Calculated properties

PBE0-D3(BJ) on r²SCAN+rVV10 geometries predicts that one Cl2 molecule in SiO2 glass with six Si atoms per OH group (represented by Si36O75H6) (closest guest–host pair Cl···H at 2.75 Å, in one cell's bottleneck centred 2.2 Å from the nearest atom of the glass without the guest) (remark: not checked against measurements; the glass is a bond-switching model) has a percolation barrier for permeation through the glass, measured from the free gas of 0.69 eV and an overall diffusion barrier along the optimal minimum-energy path (MEP) through the glass, referenced to the lowest-energy site of 1.23 eV.

DD-RSH-CAM predicts that K_Al in Al8SbAs7 (F-43m) (ordered alloy, 16e site, 4 As neighbours at a mean 2.48 Å) has a d_min(K–As), q = +1 of 2.96 Å, a K off-site displacement, q = +1 of 0.54 Å, a d_min(K–As), q = 0 of 2.89 Å, a K off-site displacement, q = 0 of 0.97 Å, a d_min(K–As), q = -1 of 2.84 Å and a K off-site displacement, q = -1 of 0.64 Å.